| crystal | space group | system | lab value | functional | computed band gap E$_{g}$ [eV] |
|---|---|---|---|---|---|
| cubic RhSn$_{2}$ | Fm-3m | same cell size and shape as PtSn$_{2}$ | unstrained RhSn2 (C16, I4/mcm): band gap 0 eV (a metal, no gap) | MS-B86bl | 0.0 |